{"compound": "Cu3Au-type ZrIr₃", "method": "revTPSS", "N(E) within ~0.4 eV of EF [states/eV per atom]": 0.729}
{"compound": "intermetallic AlCo₂", "space_group": "Fd3̄m", "method": "hybrid DFT (HSE06)", "N(E) within ~0.4 eV of EF [states/eV per atom]": 0.251, "spin polarization P close to the Fermi level [%]": 15.69, "largest single-site spin moment (m_max) [μB]": 1.826}
{"compound": "MnCoFe2", "space_group": "P4/mmm", "system": "4 + 4 superlattice", "method": "DFT (PBEsol)", "N(E) within ~0.4 eV of EF [states/eV per atom]": 1.118, "spin polarization P close to the Fermi level [%]": 5.14, "largest single-site spin moment (m_max) [μB]": 2.694}
{"compound": "ordered YSn₀.₅Ge₀.₅", "space_group": "C2/m", "system": "4/4 superlattice", "method": "DFT (r2SCAN)", "N(E) within ~0.4 eV of EF [states/eV per atom]": 0.486}
{"compound": "intermetallic Hf₂AuAl", "space_group": "I4/mmm", "method": "TPSS", "N(E) within ~0.4 eV of EF [states/eV per atom]": 0.824}
{"compound": "La2AuZnSi2", "space_group": "P-6m2", "method": "SOGGA", "N(E) within ~0.4 eV of EF [states/eV per atom]": 0.695}
{"compound": "intermetallic PtPdFe₃", "space_group": "I4mm", "method": "hybrid DFT (HSE06)", "N(E) within ~0.4 eV of EF [states/eV per atom]": 0.430, "spin polarization P close to the Fermi level [%]": -53.54, "largest single-site spin moment (m_max) [μB]": 3.328}
{"compound": "intermetallic Ta₄Mn₃Fe", "space_group": "Pmmm", "method": "SCAN+rVV10", "N(E) within ~0.4 eV of EF [states/eV per atom]": 0.431, "spin polarization P close to the Fermi level [%]": 41.78, "largest single-site spin moment (m_max) [μB]": 1.331}
{"compound": "intermetallic Ta₂NbMo₃", "space_group": "R3̄m", "method": "r2SCAN+SOC", "N(E) within ~0.4 eV of EF [states/eV per atom]": 0.718}
{"compound": "intermetallic MnSnNi₆", "space_group": "P4/mmm", "system": "1/1 superlattice", "method": "DFT-LDA", "N(E) within ~0.4 eV of EF [states/eV per atom]": 1.085, "spin polarization P close to the Fermi level [%]": 22.75, "largest single-site spin moment (m_max) [μB]": 2.663, "magnetocrystalline anisotropy energy E_MCA (positive favors an easy axis) [meV per atom]": 0.017, "K_MCA (> 0 for an easy axis) [MJ/m³]": 0.243, "atomic orbital magnetic moment (most magnetic element) [μB]": 0.035}
{"compound": "3R-NbSe2", "space_group": "R3m", "method": "HSE12", "N(E) within ~0.4 eV of EF [states/eV per atom]": 0.577}
{"compound": "intermetallic TaNb₂Mo₃", "space_group": "Cmmm", "method": "WC", "N(E) within ~0.4 eV of EF [states/eV per atom]": 0.713}
{"compound": "barium lead phosphide Ba₄PbP", "space_group": "P4/mmm", "method": "DFT (PBEsol)", "N(E) within ~0.4 eV of EF [states/eV per atom]": 0.610, "isotropic shear modulus μ (Hill approximation) [GPa]": 9.69, "E_VRH [GPa]": 25.74, "elastic tensor component C11 [GPa]": 39.33, "elastic tensor component C12 [GPa]": 22.26, "elastic tensor component C13 [GPa]": 12.25}
{"compound": "intermetallic CaCoSn", "space_group": "P4/nmm", "method": "PBEsol+SOC", "N(E) within ~0.4 eV of EF [states/eV per atom]": 0.819, "largest single-site spin moment (m_max) [μB]": 0.579, "maximum on-site orbital magnetic moment (absolute value) [μB]": 0.039}
{"compound": "intermetallic Ir₂PtNi", "space_group": "I4̄m2", "method": "HSE12s+SOC", "N(E) within ~0.4 eV of EF [states/eV per atom]": 0.547}
{"compound": "NbGeO₄", "space_group": "Cmmm", "system": "1/1 superlattice", "method": "DFT-LDA", "N(E) within ~0.4 eV of EF [states/eV per atom]": 0.216}
{"compound": "intermetallic NbNiPt", "space_group": "Pmmm", "system": "1/1 superlattice", "method": "DFT (r2SCAN)", "N(E) within ~0.4 eV of EF [states/eV per atom]": 0.670}
{"compound": "hafnium vanadium phosphide HfV₂P", "space_group": "Cmcm", "method": "DFT (PBEsol)", "N(E) within ~0.4 eV of EF [states/eV per atom]": 0.580}
{"compound": "ordered Hf₀.₅Ti₀.₅I₂.₅Br₀.₅", "space_group": "Amm2", "system": "2/2 superlattice", "method": "r2SCAN+D3(BJ)", "N(E) within ~0.4 eV of EF [states/eV per atom]": 0.319}
{"compound": "ordered Ta₀.₅Nb₀.₅VCr", "space_group": "Imm2", "system": "1/1 superlattice", "method": "WC", "N(E) within ~0.4 eV of EF [states/eV per atom]": 0.625}
{"compound": "intermetallic HfPtCo₂Ni₂", "space_group": "Imm2", "system": "1/1 superlattice", "method": "DFT (r2SCAN)", "N(E) within ~0.4 eV of EF [states/eV per atom]": 0.829, "spin polarization P close to the Fermi level [%]": -56.54, "largest single-site spin moment (m_max) [μB]": 1.672}
{"compound": "Mg2CrMoN4", "space_group": "P-3m1", "system": "2 + 2 superlattice", "method": "DFT (r2SCAN)", "N(E) within ~0.4 eV of EF [states/eV per atom]": 0.086}
{"compound": "hafnium vanadium sulfide HfVS₄", "space_group": "P3̄m1", "method": "DFT-LDA", "N(E) within ~0.4 eV of EF [states/eV per atom]": 0.457, "spin polarization P close to the Fermi level [%]": 64.55, "largest single-site spin moment (m_max) [μB]": 0.990}
{"compound": "manganese iron cobalt silicide MnFeCo₂Si₂", "space_group": "Pmc2₁", "system": "1/1 superlattice", "method": "rVV10", "N(E) within ~0.4 eV of EF [states/eV per atom]": 0.826, "spin polarization P close to the Fermi level [%]": -21.26, "largest single-site spin moment (m_max) [μB]": 2.582}
{"compound": "Ti2Ta2C3", "space_group": "C2/m", "method": "MVS", "N(E) within ~0.4 eV of EF [states/eV per atom]": 0.349}
{"compound": "yttrium copper phosphide YCu₃P₂", "space_group": "P3̄m1", "method": "DFT (r2SCAN)", "N(E) within ~0.4 eV of EF [states/eV per atom]": 0.083}
{"compound": "copper oxide CuO", "space_group": "P4₂/mmc", "method": "MN15-L", "N(E) within ~0.4 eV of EF [states/eV per atom]": 0.544}
{"compound": "ordered Hf₀.₅Ti₀.₅Ir", "space_group": "Pmma", "system": "4/4 superlattice", "method": "DFT (r2SCAN)", "N(E) within ~0.4 eV of EF [states/eV per atom]": 0.748}
{"compound": "PdSn", "space_group": "Pnma", "method": "optB88-vdW", "N(E) within ~0.4 eV of EF [states/eV per atom]": 0.286}
{"compound": "intermetallic Zr₂Co", "space_group": "I4/mmm", "method": "SOGGA", "N(E) within ~0.4 eV of EF [states/eV per atom]": 1.176, "spin polarization P close to the Fermi level [%]": -10.31, "largest single-site spin moment (m_max) [μB]": 0.803}
{"compound": "intermetallic TiNb₂", "space_group": "Cmcm", "method": "hybrid DFT (HSE06)", "N(E) within ~0.4 eV of EF [states/eV per atom]": 1.071}
{"compound": "intermetallic NiPtAl₄", "space_group": "P4/mmm", "system": "1/1 superlattice", "method": "DFT-LDA", "N(E) within ~0.4 eV of EF [states/eV per atom]": 0.409}